Simulation summary

Crystal, Symmetry, System, Functional, Remark, Result
MgAg2GeSe4, P1, -, r²SCAN, -, CBM effective mass 0.11 m₀
Ag2MnS4Sn, "I-4, #82", -, PBEsol, -, θD^el 210.4 K; directionally averaged hole effective mass (harmonic mean) 0.444 m₀
C7H8S, P21, "+3.6% biaxial strain in the (010) plane, other dimensions held", HSE06+D3(BJ), -, calculated direct band gap 4.777 eV; directionally averaged hole effective mass (harmonic mean) 5.952 m₀
Pb6S5Se, "C2/m, #12", -, SevenNet-l3i5 (machine-learned potential), without LO-TO splitting, highest Γ-point phonon frequency 212 cm^-1